According to r2SCAN, La3Rh2Si3 (Cmcm) (no spin) has a density ρ of 6.55 g cm⁻³, a crystal binding energy relative to isolated atoms of 5.48 eV atom⁻¹ and a density of states at the Fermi energy of 0.646 per eV per atom.
According to r2SCAN, F3 Mo1 (Im-3) has a density ρ of 3.48 g cm⁻³, an E$_{hull}$ (compound itself excluded from the hull) of 33 meV atom⁻¹ and a crystal binding energy relative to isolated atoms of 4.63 eV atom⁻¹. When F3 Mo1 (VF3 type, rhombohedral, R-3c) is measured, the density is 4.64 g/cm³ (powder, directly observed density, not X-ray).